Formula	Symmetry	Functional	Result
SrZnSnP2O8	P-1	DFT-r2SCAN	C11 94.7 GPa; C12 34.4 GPa; C13 27.2 GPa; C22 75.0 GPa; C23 27.5 GPa; C33 76.1 GPa
Cu4KAsS4	P2_1	DFT-r2SCAN	C11 78.3 GPa; C12 32.6 GPa; C13 36.4 GPa; C22 73.2 GPa; C23 32.5 GPa; C33 75.7 GPa
CrV2Te4	Cm	DFT-r2SCAN	C46 7.3 GPa
monoclinic cesium tin chloride	-	r2SCAN+rVV10	C44 7.4 GPa; C55 4.2 GPa; C66 4.2 GPa; C15 -0.8 GPa; C25 -0.3 GPa; C35 1.9 GPa